Computed values

OH-terminated m-HfO₂(-111) (terminal OH: 2.3 nm⁻², bridging OH: 2.3 nm⁻²), surface O atom (bonded to 2 H and Hf; donating an H bond to F; 0.5 Å above the adsorbate-free surface's top heavy atom) beside reacted HF (split into F (on Hf) and H (on O)), areal coverage of 0.76 per square nanometer; HSE06 ΔSCF on r2SCAN+rVV10 geometries (remark: its lab check passed, but had no case like this; other products may be lower); O 1s core ionization energy (relative to the vacuum level of the surface with no adsorbate, calibrated using one experimental peak): 539.13 eV; ΔBE(O 1s) vs. the substrate peak: 3.93 eV